Computed values

Within ωB97X-D3(BJ), gaseous AlBr2⁺ (singlet, cation of: aluminium dibromide) is found to have a zero-point energy correction of 0.074 eV.

HCOOH on beta-Si₃N₄ (0001) having 6.0 NH₂/nm² plus 6.0 NH/nm² (molecular adsorption, coverage 0.67 nm⁻²) was studied in rev-vdW-DF2//r2SCAN+rVV10 (remark: not checked against measurements), where its ΔE_ads (negative means binding) equals -0.70 eV.

A Ga atom (bonded to 4 O; to 5 O without the defect; 2.45 Å from the defect) at an O vacancy holding one H (charge -1; as H on metal; the missing O was bonded to 3 Ga; nearest metals Ga at 1.6 Å, Ga at 1.9 Å, Ga at 2.4 Å, Ga at 3.2 Å and Ga at 3.5 Å) in Ga₂O₃ (amorphous) was studied in LAK on r2SCAN geometries (remark: such values missed their lab check; a learned potential made the glass; metals trap two of the electrons, and in HSE06 such forms are almost never as stable as charge +1), where its ⁷¹Ga quadrupolar coupling constant C_Q equals 27.7 MHz.

Within ωB97M-V/SMD//B3LYP-D4 with no outer waters and a literature proton hydration energy, the aqueous equilibrium [VO(H2O)5]²⁺ ⇌ [VO(OH)(H2O)4]⁺ + H⁺ (remark: this method missed its lab check; the method's mean absolute error on like measurements is 4.1 log units) is found to have a dissociation constant (pKa, 25 °C) of -1.2 and a ΔrG° at 25 °C of -6.8 kJ/mol.

Within r2SCAN+rVV10//rev-vdW-DF2, the reaction NH3* + I* → NH2* + HI* on Si-terminated CoSi2(111) (remark: the same calculation in rev-vdW-DF2 missed its lab check) is found to have an activation barrier with respect to the separately adsorbed reactants of 1.71 eV.

wurtzite AlN with Sc on 41.7% of the cation sites (stress-free, one quasi-random Al28Sc20N48 cell, single domain) was studied in r2SCAN+rVV10, where its C33 (clamped-ion) equals 338 GPa.

Si1 Ta2 in #140 (at stoichiometry) was studied in RPBE + transition-state theory with r2SCAN vibrations (remark: the same calculation in r2SCAN missed its lab check on diffusion in compounds; a lower path may exist), where its local Arrhenius slope −kB ∂ln D/∂(1/T) at 300 °C for net-transport, non-tracer D of whole formula units along c equals 5.35 eV, its common logarithm of the c-axis net-transport diffusivity (not the tracer value) of whole formula units in cm²/s at 100 °C equals -72.8, its common logarithm of the c-axis net-transport diffusivity (not the tracer value) of whole formula units in cm²/s at 300 °C equals -47.6 and its common logarithm of the c-axis net-transport diffusivity (not the tracer value) of whole formula units in cm²/s at 400 °C equals -40.6.

the reaction Mo(PhMe)* → Mo(cyclo[C(CH2)CHCHCHCHCH])* + H* on Mo(110) was studied in RPBE//rev-vdW-DF2, where its intrinsic activation energy of the surface step, from the adsorbed reactant equals 0.52 eV.

Within binary-encounter-Bethe (BEB) theory on Hartree-Fock orbitals with an ωB97M-V threshold, gaseous Ga(MeCp) (name: (methylcyclopentadienyl)gallium) (remark: not checked against measurements) is found to have a maximum of the total ionization cross section σ_ion(E) for electron collisions of 16.8 Å² and an E(σ_max) for electron-impact ionization of 70 eV.

Within transition-state theory with Eckart tunneling on ωB97M-V//ωB97X-D3(BJ), the gas-phase oxidative addition IrCp(CO) + NH3 → IrH(NH2)Cp(CO) (remark: this method missed its lab check on rates; needs a change of spin, so may be far slower; overstated, as the saddle lies below the reactants; may be far slower at low pressure; strong spin-orbit coupling is left out) is found to have a log₁₀ reaction probability per collision (100 °C, singlet surface, high-pressure limit) of -0.1, a log₁₀ reaction probability per collision (200 °C, singlet surface, high-pressure limit) of -0.6, a log₁₀ reaction probability per collision (300 °C, singlet surface, high-pressure limit) of -1.3 and a log₁₀ reaction probability per collision (400 °C, singlet surface, high-pressure limit) of -1.8.

Al(CH3)Cl2 adsorbed on Al-terminated Al3Ti(110) was studied in rev-vdW-DF2, where its change in zero-point energy upon adsorption equals 0 eV, its q_Bader(ads) equals -1.07 e, its ΔΦ (after minus before adsorption) at one adsorbate per 1.4 nm² equals 0.34 eV and its harmonic ν_max of the adsorbate equals 3002 cm^-1.

MoCl5 adsorbed on a full inhibitor layer of trichloro(propyl)silane (bound by Si(nPr)Cl3 + H* → SiC3H7Cl2* + HCl; 2.7 per nm²), less one molecule per cell, on amorphous Al2O3 with 7.2 OH per nm² (1.11 nm² cell) was studied in transition-state theory on r2SCAN+rVV10 (remark: not checked against measurements; one patch of a glass that a learned potential made; the slab has a lower form; with estimated vibrations), where its Arrhenius desorption activation energy of the intact molecule at 400 °C equals 1.37 eV, its log10 of the attempt frequency for molecular desorption in s⁻¹ at 400 °C equals 18.4, its log10(k_des/s⁻¹) for molecular desorption at 250 °C equals 5.1, its log10(k_des/s⁻¹) for molecular desorption at 400 °C equals 8.1 and its log10(k_des/s⁻¹) for molecular desorption at 550 °C equals 10.0.

Nb on Si's site in alpha-quartz SiO2 in P3221 (net spin 2 μB at charge -1 and 1 μB at charge -2) was studied in HISS (remark: such values missed their lab check), where its E(q = -1, Req of q = -2) − E(q = -1, Req of q = -1) equals 3.94 eV.

Within r2SCAN ΔSCF, a Hf atom (bonded to 5 O at 2.06 to 2.25 Å and 2 Pt at 2.72 to 3.27 Å; 2.5 Å into the monoclinic HfO2(010) from the electrode's outer plane) in a stack of monoclinic HfO2(010) between Pt(111) electrodes (remark: atoms' shifts narrowly missed their lab check; one small model of the interface; the shift's zero is unsure by a few tenths of an eV; the frozen core made Hf's shifts 21% too large in test molecules) is found to have an EB − ⟨EB⟩ for Hf 4f (average taken in monoclinic HfO₂(010), 3–5.5 Å from the metal) of -0.19 eV.

An O atom (bonded to 4 In; 2.93 Å from the defect) at interstitial H (charge -1; as a hydroxyl; nearest metals In at 2.6 Å, In at 2.7 Å, In at 2.7 Å, Zn at 2.9 Å and Zn at 3.1 Å) in amorphous InZnO_x (In/Zn = 1/1) was studied in HSE06 on r2SCAN geometries (remark: such values missed their lab check; a learned potential made the glass; metals trap two of the electrons, and in HSE06 such forms are almost never as stable as charge +1; includes a lasting rearrangement of the glass), where its electric quadrupole coupling constant C_Q of the O-17 nucleus equals -0.86 MHz.

Within detailed balance with unit sticking on rev-vdW-DF2, AlH(CH3)Cl adsorbed on Al-terminated Al3Ta(110) (remark: this method missed its lab check on binding energies) is found to have a log10 k_des(200 °C) in s⁻¹ of -3.0, a log10 k_des(300 °C) in s⁻¹ of 0.6 and a log10 k_des(400 °C) in s⁻¹ of 3.1.

Within DFT (PBEsol), a kink in the close-packed steps (A and B in turn) on the (0001) surface of Ru in #194 (non-reconstructed (1̄ 4 3̄ 25) vicinal slab, 9.4 Å kink separation, 8.3 Å terrace width, mean of step types A and B, mean for 11-coordinate ruthenium atoms counting bonds up to 3.15 Å) is found to have a displacement Δz from the ideal bulk site along the outward normal of the vicinal surface of 0.03 Å, a mean signed deviation of bond lengths from their bulk values of -0.3 % and a centroid of the occupied d-projected DOS with respect to EF of -3.17 eV.

Within PBE0-D3(BJ)//ωB97X-D3(BJ), the gas-phase dissociative electron attachment e⁻ + GeMe3(SiMe3) → GeMe3 + SiMe3⁻ (remark: not checked against measurements) is found to have a thermodynamic threshold energy at 0 K of 2.44 eV.

Within scalar-relativistic Hartree-Fock, an isolated system of one neutral iridium atom and one neutral platinum atom (lowest electronic state found, relative to the separated-atom limit) (remark: not checked against measurements; lacks spin-orbit coupling, which matters here) is found to have a V(r = 1.8 Å) of 7.467 eV, a V(r = 2 Å) of 2.231 eV and a V(r = 2.2 Å) of 0.422 eV.

The reaction AlMe2* → AlMe* + Me* (further dissociation; following AlMe3 → AlMe2* + Me*; the grafted Al is bonded to three Rh of the surface) on bare Rh(111) (0.99 nm² cell) was studied in r2SCAN+rVV10 (remark: not checked against measurements; r2SCAN+rVV10's magnetism here may be an artefact), where its activation barrier equals 0.01 eV and its ΔE‡_rev equals 0.04 eV.

Within ωB97M-V/SMD//B3LYP-D4 with 12 explicit outer waters and a learned potential's vibrations, the aqueous conversion of [Zn(CH3S)(H2O)4]⁺ (trigonal bipyramidal, singlet, ligand bound by 1 thiol S) to [Zn(CH3S)(H2O)5]⁺ (octahedral, singlet, ligand bound by 1 thiol S) (balanced by liquid water; ligand, in any protonation state: methanethiolate) (remark: not checked against measurements; unsure by about 10 kJ/mol) is found to have a standard-state Gibbs free energy change (25 °C) of 11.0 kJ/mol.

Within r2SCAN+rVV10, the reaction Mo(MeCp)(CO)2(NO) → O* + C8H7MoNO2* (Mo(MeCp)(CO)2(NO) = dicarbonyl(methylcyclopentadienyl)(nitrosyl)molybdenum) at a full inhibitor layer of acetic acid (bound by AcOH → C2H3O2* + ½ H2; 7.4 per nm²) on bare W(110) (1.48 nm² cell) (remark: not checked against measurements; from a constrained structure, not a true saddle; the inhibitors move aside, over an unknown barrier) is found to have a ΔETS (vs. separated reactants) of 3.68 eV and an ETS − EIS, with the adsorbed state as initial state (IS) of 4.21 eV.

Within HSE06 hybrid DFT, Heusler Pd2ZrAl in Fm-3m (r2SCAN structure) (remark: the lattice has imaginary phonons at 295 K in one or more functionals) is found to have a ρ₀λ figure of merit in the constant-mean-free-path approximation of 11.5 ×10⁻¹⁶ Ω m².

Within optB88-vdW//rev-vdW-DF2, the elementary step Mo(NH₂)F₄* → MoF₄* + NH₂* on the Mo/N termination of β-Mo₂N(001) (remark: this method puts whole depositions too far uphill) is found to have a surface reaction energy ΔE, each adsorbate in its own cell of 0.11 eV.